BaCaW2O8 [I-4]
functional: HSE12s
remark: doubtful: it includes the strain energy of another functional's geometry
mixing enthalpy with respect to I41/a BaWO4 and I41/a CaWO4: 34.47 meV/atom